First-principles data

According to r2SCAN meta-GGA, tetragonal Pt3Ni5 (P4/mmm) has an interband ε2 (3 eV) of 12 and an interband ε2 (5 eV) of 5.5.

According to r2SCAN meta-GGA, La2AlGe3 (Imm2) has an interband ε2 (3 eV) of 16 and an interband ε2 (5 eV) of 10.

According to r2SCAN meta-GGA, rhombohedral In3Tl2KF12 (R-3m) has a mean Bader charge (K) of 0.91 e, a mean Bader charge (Tl) of 0.90 e, a mean Bader charge (In) of 2.20 e and a mean Bader charge (F) of -0.78 e.

At the r2SCAN meta-GGA level, orthorhombic Y3Ge5 shows a states at the Fermi level of 0.35 per eV per atom.

At the r²SCAN+U level, AcCoOsO6 (P312) shows a computed band gap of 0.00 eV.

At the r2SCAN meta-GGA level, Sc3Pt2Zn9 (Immm) shows an interband ε2 (3 eV) of 9.4 and an interband ε2 (5 eV) of 9.4.

According to r2SCAN meta-GGA, orthorhombic Mn2WB (Cmcm) has a log moment slope with log volume of 2.28 and a hydrostatic bulk modulus of 252 GPa.

At the r²SCAN+rVV10 level, trigonal Tl2GeAs2S6 (P-3) shows a nearest neighbours (As–S) of 2.25 Å, a nearest neighbours (Ge–S) of 2.43 Å and a nearest neighbours (Tl–S) of 3.20 Å.

According to r2SCAN meta-GGA, TiCo3H (Pm-3m) has a states at the Fermi level per eV per atom of its element (Ti 3d) of 0.11, a states at the Fermi level per eV per atom of its element (Co 3d) of 0.70 and a states at the Fermi level per eV per atom of its element (H 1s) of 0.009.

At the r²SCAN+rVV10 level, K3PS4 (Pnma) shows an energy of formation of -1.20 eV per atom.

According to r2SCAN meta-GGA, orthorhombic Ga5Zn2Sr (Immm) has a computed band gap of 0.00 eV.

At the r²SCAN+rVV10 level, LaYIn2Se4 (P2/m) shows a volume of 29.6 Å³ per atom.

According to r2SCAN meta-GGA, cubic Sc4P3 (I-43d) has an absorption of a small sphere in water (400 to 700 nm) of 15 μm²/μm³ and an absorption of a small sphere in water (700 to 1350 nm) of 9.7 μm²/μm³.

According to r2SCAN meta-GGA, monoclinic InGeO3 (C2/c) has an energy above hull of 134 meV/atom, a cohesive energy of 4.58 eV/atom and a density of 5.66 g/cm³.

At the r2SCAN meta-GGA level, tetragonal Ga2MgCa (P4/mmm) shows a volume of 21.0 Å³ per atom.

At the r2SCAN meta-GGA level, cubic Zn6MgSr12 (Im-3) shows a site moments (Mg) of 0.33 μB.

According to r2SCAN meta-GGA, tetragonal RuNi2Ti (P4/mmm) has an absorption of a small sphere in water (400 to 700 nm) of 7.8 μm²/μm³ and an absorption of a small sphere in water (700 to 1350 nm) of 2.7 μm²/μm³.

According to r2SCAN meta-GGA, tetragonal Ga2Sc6CO (P4/mmm) has a field gradient Vzz (O) of -0.34 ×10²¹ V/m², a field gradient's asymmetry (O) of 0.00, a quadrupole coupling size (O) of 0.211 MHz and a highest NQR line (O) of 0.063 MHz.

According to r2SCAN meta-GGA, CsHgInF6 (Imma) has a hole mass (along a) of 1.2 m_e, a hole mass (along c) of 5.4 m_e and a hole mass (along b) of 6.6 m_e.

At the r2SCAN meta-GGA level, Hf5Sn3Ge (P63/mcm) shows a unscreened plasma energy of free electrons of 3.12 eV, a least unscreened plasma energy over polarisations of 2.49 eV, a lowest plasmon of 17.49 eV, a sunlight absorbed by an opaque piece of 48 %, a daylight through a 10 nm film of 23 % and a width of hyperbolic range of 0.00 eV.

At the HSE06 hybrid DFT level, monoclinic IrBiCa2O6 (P21/c) shows a computed band gap of 0.44 eV.

At the r2SCAN meta-GGA level, orthorhombic YTaO8Te2 (Cmce) shows a mean electron mass of 1.50 electron masses.

According to r2SCAN meta-GGA, La2Ni4SbAs3 (P-4m2) has a states at the Fermi level per eV per atom of its element (La 5d) of 0.34, a states at the Fermi level per eV per atom of its element (La 4f) of 0.074, a states at the Fermi level per eV per atom of its element (Ni 3d) of 0.54, a states at the Fermi level per eV per atom of its element (Sb 5s) of 0.032, a states at the Fermi level per eV per atom of its element (Sb 5p) of 0.20 and a states at the Fermi level per eV per atom of its element (As 4s) of 0.022.

According to r²SCAN+rVV10, rhombohedral Sn2Ge4Te7 (R-3m) has an energy of formation of -0.11 eV per atom.

At the r2SCAN meta-GGA level, cubic Mg3Ba (Fm-3m) shows an interband ε2 (0.5 eV) of 48, an interband ε2 (0.75 eV) of 33, an interband ε2 (1 eV) of 25, an interband ε2 (1.25 eV) of 21, an interband ε2 (1.5 eV) of 25 and an interband ε2 (2 eV) of 22.

At the r2SCAN meta-GGA level, tetragonal RhVTi2 (P4/mmm) shows an energy of formation of -0.50 eV per atom.

At the r2SCAN meta-GGA level, hexagonal AlRu3La2 (P63/mmc) shows a width of hyperbolic range of 0.00 eV and a mean interband ε2 from 800 to 2500 nm of 54.

At the GW (G0W0 from r²SCAN) level, Li5NCl2 (R-3m) shows a computed least direct gap of 4.05 eV, a quasiparticle weight at valence top of 0.75 and a quasiparticle weight at conduction bottom of 0.83.

At the r2SCAN meta-GGA level, hexagonal SnCuGd (P63mc) shows a bulk modulus of 82 GPa.

At the r2SCAN meta-GGA level, CuSnP (P-6m2) shows a band centre from the Fermi level (filled shells, P 3p) of -3.66 eV.

At the r2SCAN meta-GGA level, rhombohedral GaInAg2Sc4 (R-3m) shows a permittivity at 633 nm (ε1) of 1.7 and a permittivity at 633 nm (ε2) of 16.

At the r²SCAN+rVV10 level, tetragonal PaCl4 (I41/a) shows an energy of formation of -2.30 eV per atom. Experimentally, PaCl4 (I41/amd) has a formation enthalpy of -1044 kJ/mol (298 K).